First-principles data

compound  theory  common logarithm of the number of holes per cubic centimeter  acceptor ionization energy [eV]  decimal logarithm of the compensation charge density in cm⁻³  dopant chemical potential relative to saturation [eV]
4H-SiC:Al ([Al] = 10^18.35 cm⁻³, growth temperature 1700 °C, anion share 1)  VASP (PBEsol with hybrid band edges)  16.13  0.354  13.91  -0.906